DFT results

Crystal; Symmetry; Case; Method; Remark; γ_surf [J/m²]
Pb3Se2Te; C2/c; (010) surface, 6.6 Å film; AM05; doubtful: it includes the strain energy of another functional's geometry; 0.49
NiCoGeSi(001); P21/m; film thickness 17.8 Å; PW91; doubtful: it includes the strain energy of another functional's geometry; 1.60